When the (001) facet of SiGe (C2/c, no. 15) (11.1 Å film, hydrogen-capped) is calculated with DFT-PBEsol, the z$_{max}$ − z$_{min}$ of the non-H nuclei in the slab is 9.644 angstrom and the smallest separation between two non-hydrogen atoms is 2.331 angstrom.
When ZrTi3O8 (Cmmm) is calculated with DFT-r2SCAN, the atomic volume is 11.0 Å^3/atom.
We ran DFT-PBEsol on a neutral Ga-on-Cd antisite in defect chalcopyrite Ga$_{2}$CdSe$_{4}$ (I$\bar{4}$, no. 82) (under +3% of biaxial strain in the (001) plane, 35-atom cell, from the pure elements) and found that its E$_{f}$ is 0.97 eV.
When Al$_{3}$PSb$_{2}$ (Cm, no. 8) is calculated with DFT-r2SCAN, the calculated max. energy gap near E$_{F}$ is 1.138 eV and the calculated E$_{LUMO}$ − E$_{HOMO}$ is 1.138 eV.
We ran PET-OMat-S (machine-learned potential) on the (001) surface of WRuO4 (P-421m) (11.3 Å film) and found that its surface energy γ is 1.86 J m⁻².
When Si$_{2}$CSn (I$\bar{4}$2d, no. 122) is calculated with DFT-PBEsol, the ρ$_{calc}$ is 4.649 g/cm3, the mean nearest-neighbor separation is 2.104 angstrom, the unit-cell parameter a is 5.234 angstrom, the cell parameter along the c axis is 9.748 angstrom and the avg. distance from Sn to its 4 NNs is 2.562 angstrom.
When the (010) facet of TaAsP (C2/m, no. 12) (8.3 Å film) is calculated with DFT-r2SCAN, the mean nearest-neighbor separation is 2.441 angstrom, the distance between the top and bottom atomic planes of the slab is 6.878 angstrom and the shortest interatomic distance is 2.194 angstrom.
We ran DFT-PBE on Y$_{4}$AsO$_{4}$Cl (P2/m, no. 10) and found that its bulk modulus B is 101 GPa.
When the (111) surface of Ag3Pt (Pm-3m) (9.3 Å film) is calculated with DFT-PBEsol, the mean nearest-neighbor separation is 2.794 angstrom, the distance between the top and bottom atomic planes of the slab is 6.993 angstrom and the shortest interatomic distance is 2.757 angstrom.
When the (010) facet of GaV$_{3}$ (Cmmm, no. 65) (4.2 Å film) is calculated with DFT-PBE, the mean nearest-neighbor separation is 2.430 angstrom, the distance between the top and bottom atomic planes of the slab is 2.357 angstrom and the shortest interatomic distance is 2.352 angstrom.
When a Na-for-Hf substitution in ZrHfCN (R3m, no. 160) (1 in 7) is calculated with r2SCAN+SOC (remark: doubtful: it includes the strain energy of another functional's geometry), the energy of substitution is 3.79 eV.
When a 2D sheet of GeBi$_{2}$Se$_{2}$Te$_{2}$ is calculated with DFT-PBE, the unit-cell parameter a is 4.222 angstrom and the thickness d from the bottommost to the topmost atom is 10.95 angstrom.
We ran HSE06@PBE on the (101) facet of Bi$_{2}$O$_{2}$Se (I4/mmm, no. 139) (11.1 Å film) and found that its calculated lowest direct band-gap energy E$_{dir}$ is 2.197 eV.
We ran DFT-PBE on a Pt-for-Cu substitution in L10 CuNi (1 in 16) and found that its unit-cell parameter a is 2.518 angstrom, its cell parameter along the c axis is 3.611 angstrom, its average bond length at the dopant site (12 nearest neighbors) is 2.562 angstrom and its atomic volume change ΔΩ/Ω$_{0}$ is 1.223 %.
We ran PET-MAD-S 1.6 (machine-learned potential) on Au$_{8}$Na$_{3}$K (P3m1, no. 156) and found that its modulus of rigidity (Hill average) is 25.22 GPa, its aggregate Young's modulus Y (VRH) is 67.61 GPa, its Γ-point frequency of the computational cell's topmost phonon branch is 182.3 1/cm, its ΔE$_{mix}$ vs. P63/mmc KAu$_{2}$ and P63/mmc NaAu$_{2}$ is 8.268 meV/atom, its ν (Hill average) is 0.340 and its longitudinal wave velocity of the polycrystalline aggregate is 3.066 km/s.
We ran MACE-MPA-0 (machine-learned potential) on NbTaLiNaO$_{6}$ (R3, no. 146) and found that its atomic volume is 11.8 Å^3/atom.